| Crystal | System | Theory | Remark | Relative Gibbs energy of the pre-reactive complex (25 °C, separated reactants as zero) [kJ mol⁻¹] | ΔG(separated reactants → TS) at 25 °C for Ge–H rupture accompanied by Ge–F formation and H transfer [kJ mol⁻¹] | G(product complex) − G(separated reactants) at 25 °C [kJ mol⁻¹] |
|---|---|---|---|---|---|---|
| the aqueous cleavage of the Ge-H bond of GeH(GeH3)2-H (a cluster model of germanium) by F⁻ | 3 further explicit waters, etchant at 1 mol/L, direct path with no adduct | ωB97M-V/SMD//B3LYP-D4 | this method missed its lab check | 33.6 | 175.8 | 54.5 |